First-principles data

Crystal & Symmetry & System & Theory & Remark & Total spin population on the Ni atoms [electrons] & Total spin population on the O atoms [electrons] & Total spin population on the Zr atoms [electrons] \\
\hline
monoclinic ZrO2 & P21/c & Ni on Zr's site, charge +1, spin 1/2, about C1 symmetry & PBEsol on HSE06 geometries & a lower, rearranged state exists & 0.03 & 1.01 & -0.03 \\